DFT results

With HSE06 on r2SCAN geometries, we obtain for an O atom (bonded to 2 In and 1 Ga at 1.93 to 2.14 Å) in a-In-Ga-O (cation ratio In:Ga = 3:1) (undefected host, quenched structure no. 4) (remark: such values missed their lab check; a learned potential made the glass) a quadrupole coupling C_Q of ¹⁷O of 6.07 MHz.
With HSE06 on r2SCAN geometries, we obtain for an O atom (bonded to 1 In and 2 Ga; 3.64 Å from the defect) at an O vacancy holding one H (charge -1; as H on metal; the missing O was bonded to 2 In, 1 Ga and 1 Zn; nearest metals In at 1.8 Å, In at 1.9 Å, In at 2.7 Å, In at 3.3 Å and Ga at 3.6 Å) in a-InGaZnO (In:Ga:Zn = 5:1:3) (remark: such values missed their lab check; a learned potential made the glass; it may ionize in a larger cell; metals trap two of the electrons, and in HSE06 such forms are almost never as stable as charge +1) a quadrupole coupling C_Q of ¹⁷O of 3.85 MHz.
With LAK on r2SCAN geometries, we obtain for an O atom (bonded to 2 In and 1 Zn; 3.09 Å from the defect) at an O vacancy (charge 0; the missing O was bonded to 3 In and 1 Zn; nearest metals In at 1.7 Å, Zn at 2.0 Å, In at 2.5 Å, In at 2.9 Å and In at 2.9 Å) in a-InGaZnO4 at a low density of 5.53 g/cm³ (remark: such values missed their lab check; a learned potential made the glass) a quadrupole coupling C_Q of ¹⁷O of 5.24 MHz.
With HSE06 on r2SCAN geometries, we obtain for an O atom (bonded to 3 In and 1 Zn at 1.94 to 2.20 Å) in amorphous In-Ga-Zn oxide (In:Ga:Zn = 5:1:6) (defect-free, quenched sample 1) (remark: such values missed their lab check; a learned potential made the glass) a quadrupole coupling C_Q of ¹⁷O of 2.95 MHz.
Calculations on an O atom (bonded to 2 In and 2 Zn; 2.87 Å from the defect) at an O vacancy (charge 0; the missing O was bonded to 2 In and 1 Zn; nearest metals Zn at 1.6 Å, In at 1.9 Å, In at 2.3 Å, Zn at 2.7 Å and Zn at 3.1 Å) in a-In-Zn-O (cation ratio In:Zn = 1:3) with LAK on r2SCAN geometries (remark: such values missed their lab check; a learned potential made the glass; it may ionize in a larger cell) yield a quadrupole coupling C_Q of ¹⁷O of -2.15 MHz.
With r2SCAN, we obtain for an O atom (bonded to 2 Ga and 2 Zn at 1.92 to 2.04 Å) in a-Ga-Zn-O (cation ratio Ga:Zn = 1:1) (undefected host, quenched structure no. 2) (remark: such values missed their lab check; a learned potential made the glass) a quadrupole coupling C_Q of ¹⁷O of 2.90 MHz and a field-gradient asymmetry η of 0.73.
Calculations on an O atom (bonded to 4 In at 2.09 to 2.29 Å) in a-InGaZnO (In:Ga:Zn = 10:1:1) (undefected host, quenched structure no. 2) with r2SCAN with semicore states (remark: such values missed their lab check; a learned potential made the glass) yield a quadrupole coupling C_Q of ¹⁷O of -2.95 MHz.
With HSE06 on r2SCAN geometries, we obtain for an O atom (bonded to 1 In and 3 Zn; 3.21 Å from the defect) at interstitial H (charge -1; as H on metal; nearest metals Zn at 1.7 Å, Zn at 1.8 Å, Zn at 2.4 Å, Zn at 2.6 Å and Zn at 2.6 Å) in a-InGaZnO (In:Ga:Zn = 1:1:4) (remark: such values missed their lab check; a learned potential made the glass; usually not the lowest form at this charge) a quadrupole coupling C_Q of ¹⁷O of 2.68 MHz.